Computed values

## InLaRb<sub>2</sub>O<sub>4</sub> in P2/m, #10
HSE results
length of lattice vector a: 6.069 Å
cell length b: 3.564 Å
cell parameter along the c axis: 6.843 Å
density: 5.754 g/cm³
average nearest-neighbour interatomic distance: 2.448 Å
average bond length from Rb to its 6 closest atoms: 2.921 Å

## Pt<sub>3</sub>Rb<sub>2</sub>S<sub>4</sub> in Fmmm, #69
HSE results
calculated widest band gap in the vicinity of the Fermi level: 2.478 eV
calculated E<sub>gap</sub> (HOMO-LUMO): 2.478 eV

## SrPb2F6 in Immm, (001) surface, 12.4 Å film
SevenNet-l3i5+D3(BJ) (machine-learned potential) results
surface energy σ: 0.46 J m-2

## NaCl-type LiI, (110)-oriented surface, thickness t = 6.3 Å
sX-LDA results
IP: 6.15 eV
experiment: LiI (Fm-3m): ionisation energy 7.3 eV (photoemission threshold)

## W3MoS4Se2Te2 in P3m1, Cl substituting for S (site 4 of 4), 1 in 16
GGA-PBEsol results
remark: doubtful: it includes the strain energy of another functional's geometry
substitutional energy: 1.52 eV

## W<sub>2</sub>Ti in Fd-3m, #227
mBEEF results
DOS near E<sub>F</sub> (about ±0.4 eV): 0.525 states/eV per atom

## IrFe<sub>2</sub> in C2/m, #12, (100)-oriented surface, thickness t = 4.2 Å
GGA-PBEsol results
calculated electronic band gap: 0.00 eV

## SnZrSr<sub>2</sub>O<sub>6</sub> in C2/m, #12, neutral Zr<sub>Sr</sub>, 30-atom supercell, referenced to the pure elements
GGA-PBEsol results
energy of formation: 1.92 eV

## Ta<sub>4</sub>CN<sub>3</sub> in P-6m2, #187
r2SCAN+SOC results
average volume per atom: 10.9 A^3/atom

## InLaMgSiO<sub>6</sub> in I-4, #82
WC results
remark: doubtful: the cell and its end members may not have kept one structure
ΔE<sub>mix</sub> vs. I4/m MgLa<sub>2</sub>SiO<sub>6</sub> and I4/m MgIn<sub>2</sub>SiO<sub>6</sub>: 7.841 meV atom⁻¹

## Sn3PtS8 in P2/m
r2SCAN+D3(BJ) results
average volume per atom: 22.0 A^3/atom

## Al<sub>3</sub>AgSc<sub>4</sub> in Pmmm, #47, neutral Al<sub>Sc</sub> (next to 8 Al), 32-atom supercell, referenced to the pure elements
GGA-PBEsol results
energy of formation: 0.82 eV

## IrNb<sub>8</sub> in Fmmm, #69
DFT-LDA results
DOS near E<sub>F</sub> (about ±0.2 eV): 0.842 states/eV per atom

## Zr2Ge in P4/nmm
PET-MAD-S 1.6 (machine-learned potential) results
elastic constant C<sub>44</sub>: 48.68 GPa
Hill-averaged Poisson ratio: 0.334

## CoSc<sub>5</sub> in C2/m, #12, (100)-oriented surface, thickness t = 10.1 Å
HSEsol results
calculated electronic band gap: 0.00 eV

## ZrMn6GaGe5 in P-6m2, Al substituting for Ge (site 4 of 4), 1 in 15
MACE-MPA-0 (machine-learned potential) results
substitutional energy: -0.08 eV

## Al<sub>3</sub>Ti in Fmmm, #69
PBEsol+DMFT results
largest local d moment surviving at long times in the paramagnet: 0.147 μ_B
maximum equal-time d-shell moment: 1.668 μ_B
quasiparticle mass enhancement factor m*/m<sub>b</sub>: 1.133

## CrSc<sub>2</sub>H<sub>6</sub> in Fm-3m, #225, (111)-oriented surface, thickness t = 15.0 Å
r2SCAN+rVV10 results
IP: 3.20 eV

## ZnCdGeO<sub>4</sub> in Cm, #8, neutral Vac<sub>Ge</sub> (6-fold site), 28-atom supercell, referenced to the pure elements
GAM results
remark: doubtful: it includes the strain energy of another functional's geometry
energy of formation: 9.61 eV

## LiNa<sub>3</sub>I<sub>4</sub> in Cmmm, #65, Cd<sub>Na</sub> (site 2 of 2), 1 out of 12
r2SCAN+rVV10 results
calculated widest band gap in the vicinity of the Fermi level: 2.322 eV
calculated E<sub>gap</sub> (HOMO-LUMO): 0.362 eV

## Si5Ge3Sn2 in Cm, neutral Si-on-Sn antisite (next to 2 Ge and 2 Si), 30-atom cell
HSE06@PBE results
calculated widest band gap in the vicinity of the Fermi level: 0.706 eV
calculated E<sub>gap</sub> (HOMO-LUMO): 0.706 eV

## MgCdZnSe3 in P3m1
HISS results
calculated electronic band gap: 2.45 eV

## Zr2Ta2MoC5 in Imm2, (010) surface, 6.8 Å film
HSE results
calculated electronic band gap: 0.00 eV

## TlBaSb in P6<sub>3</sub>mc, #186
HSE results
calculated E<sub>g</sub> (direct): 1.457 eV

## MgBeSe2 in Cm, neutral Mg vacancy (site 2 of 2), 48-atom cell
r2SCAN+D4 results
cell spin magnetic moment: 2 μ_B
highest spin magnetic moment among all atomic sites: 0.386 μ_B

## rhombohedral BiFeO3 in R3c, Si substituting for Fe, 1 in 6
vdW-DF-C09 results
remark: doubtful: the moment doesn't fit the electron count, so bands are partly filled on this k-mesh
cell spin magnetic moment: 4.215 μ_B
highest spin magnetic moment among all atomic sites: 3.707 μ_B

## Au<sub>2</sub>KCs<sub>3</sub>P<sub>2</sub> in Pm, #6, neutral Au<sub>K</sub>, 32-atom supercell, referenced to the pure elements
HSE results
remark: doubtful: it includes the strain energy of another functional's geometry
energy of formation: 1.08 eV

## TiNiO<sub>3</sub> in R3c, #161, F<sub>O</sub>, 1 out of 24
r2SCAN+rVV10 results
remark: not the ground state
cell spin magnetic moment: 15 μ_B
highest spin magnetic moment among all atomic sites: 1.647 μ_B

## Ti6Al2O in P-3m1, (0001) surface, 18.5 Å film
r²SCAN results
surface energy σ: 2.42 J m-2

## Ir3Pt in R-3m, (11-20) surface, 4.1 Å film
r2SCAN+rVV10 results
DOS near E<sub>F</sub> (about ±0.2 eV): 1.933 states/eV per atom

## Ga<sub>6</sub>LaCa<sub>2</sub> in P6/mmm, #191, (10-10)-oriented surface, thickness t = 6.4 Å
HSEsol results
DOS near E<sub>F</sub> (about ±0.2 eV): 0.714 states/eV per atom

## InIrO<sub>4</sub> in P2/c, #13
SevenNet-l3i5 (machine-learned potential) results
ΔE<sub>f</sub>: -0.99 eV per atom